Calculated properties

PtTe2 [P63mc]
functional: r2SCAN+rVV10
remark: doubtful: it includes the strain energy of another functional's geometry
ΔEf: -0.42 eV/atom
observed: PtTe2 (P-3m1): formation enthalpy = -14 kcal/mol (298 K)

hexagonal Sc2NbB6 [P6/mmm], boron-site carbon, x_C = 16.7%
functional: r2SCAN-L
remark: doubtful: the average over energy may be far from the value at the Fermi level itself, and can even change the other way
density of states N(E) averaged over approximately EF ± 0.4 eV: 0.140 states/eV per atom

monoclinic MgCd4HgTe6 [Cm], tellurium-site phosphorus (site 1 of 6), 1 out of 18
functional: MACE-MPA-0 (machine-learned potential)
substitution energy: 0.90 eV

Sr2MnTe2F2 [P-4m2], neutral Sr vacancy, 28-atom cell
functional: HSE06 hybrid DFT
calculated widest DOS gap near the Fermi level EF: 2.172 eV
calculated HOMO-LUMO energy gap ΔEHL: 0.000 eV
net spin magnetisation per cell: 0.000 Bohr magnetons
largest single-site spin moment (m_max): 4.418 Bohr magnetons

monoclinic Rb2Cu2HfTe4 (110) surface [C2/m], thickness t = 11.9 Å
functional: HSEsol
calculated direct band gap: 1.260 eV

monoclinic MoVSe2Te2 [Pm], freestanding sheet, thickness 1 layer
functional: r2SCAN+rVV10
density of states N(E) averaged over approximately EF ± 0.2 eV: 0.411 states/eV per atom
near-EF spin polarization: -39.51 %
largest single-site spin moment (m_max): 1.091 Bohr magnetons

Y3PtZn3Si2, (10-10) film, about 12 Å thick (on the ordered crystal's own axes), with Lu for the outermost Y
functional: r2SCAN meta-GGA
WF: 3.19 eV

tetragonal MgZrRuRh [P4mm], neutral zirconium-on-rhodium antisite defect, pure-element reservoirs, 32-atom supercell
functional: DFT (PBEsol)
defect formation energy: 1.85 eV

SrMnRhGe2, thin (100)-oriented layer, around 8 Å in thickness
functional: HISS
density of states N(E) averaged over approximately EF ± 0.2 eV: 0.360 states/eV per atom
near-EF spin polarization: 11.67 %
largest single-site spin moment (m_max): 4.119 Bohr magnetons

triclinic Mg5HfAu6 [P-1], neutral hafnium-on-magnesium antisite defect (site 1 of 3), 24-atom host supercell
functional: r2SCAN meta-GGA
mean outward relaxation of the nearest neighbours around the defect: -0.010 Å
largest host-atom relaxation distance: 0.044 Å

orthorhombic AgCuIn4 [Cccm], neutral interstitial copper, 36-atom host supercell
functional: r2SCAN meta-GGA
density of states N(E) averaged over approximately EF ± 0.4 eV: 0.328 states/eV per atom

hexagonal ordered Ba0.75Ca0.25 [P-6m2]
functional: HSE06 hybrid DFT
density of states N(E) averaged over approximately EF ± 0.2 eV: 1.168 states/eV per atom
avg. Fermi velocity vF: 2.488 10⁵ m/s